{"compound": "Lu4Sb3Se", "space_group": "Cmmm", "method": "r2SCAN meta-GGA", "shear modulus [GPa]": 46, "Young's modulus [GPa]": 114}
{"compound": "FeO2", "space_group": "C2/m", "method": "r2SCAN+U", "shear modulus [GPa]": 53, "Young's modulus [GPa]": 127}
{"compound": "Ag2ZnGeTe4", "space_group": "I-42m", "method": "r2SCAN+rVV10", "shear modulus [GPa]": 15, "Young's modulus [GPa]": 42}
{"compound": "LaMg5Sb9Se9S11", "space_group": "Cm", "method": "r2SCAN meta-GGA", "shear modulus [GPa]": 12, "Young's modulus [GPa]": 31}
{"compound": "LiInS2", "space_group": "P3m1", "method": "r2SCAN meta-GGA", "shear modulus [GPa]": 18, "Young's modulus [GPa]": 48}
{"compound": "AlBO3", "space_group": "C2/c", "method": "r2SCAN meta-GGA", "shear modulus [GPa]": 41, "Young's modulus [GPa]": 107}
{"compound": "BaLaSe2", "space_group": "R-3m", "method": "GGA-PBEsol", "shear modulus [GPa]": 30, "Young's modulus [GPa]": 77}
{"compound": "CaAl2C2", "space_group": "P63/mmc", "method": "r2SCAN meta-GGA", "shear modulus [GPa]": 101, "Young's modulus [GPa]": 241}